{"compound": "Sc2Pt", "space_group": "Pnma", "method": "r2SCAN", "formation energy per atom [eV per atom]": -1.05}
{"compound": "TlHf2Se6", "space_group": "Immm, orthorhombic", "method": "r2SCAN+rVV10", "formation energy per atom [eV per atom]": -1.11}
{"compound": "Nb2O5", "space_group": "C2", "method": "r2SCAN", "formation energy per atom [eV per atom]": -2.54, "measured": "Nb2O5 (phase not stated): formation enthalpy -1940 kJ/mol, or -2.87 eV/atom (298 K)"}
{"compound": "W2B7", "space_group": "P-3m1, trigonal", "method": "r2SCAN", "formation energy per atom [eV per atom]": -0.27}
{"compound": "BePdS2", "space_group": "P42/mmc", "method": "HSE06", "formation energy per atom [eV per atom]": -0.86}
{"compound": "Ti5NbCuGe", "space_group": "Pmm2, orthorhombic", "method": "r2SCAN", "formation energy per atom [eV per atom]": -0.24}
{"compound": "Sr5Au4", "space_group": "P21/c", "method": "r2SCAN", "formation energy per atom [eV per atom]": -0.75}
{"compound": "CaAl2Te4", "space_group": "C2/c", "method": "r2SCAN+rVV10", "formation energy per atom [eV per atom]": -0.88}